Simulation summary

monoclinic potassium lutetium double phosphate (P2<sub>1</sub>/m)
functional: DFT-r2SCAN
conduction-band Fröhlich electron–phonon coupling constant: 3.15
electron polaron binding energy: 165 meV
polaron mass for electrons: 0.96 m_e
Fröhlich coupling constant α for holes: 16.4
mean polar LO phonon energy: 50 meV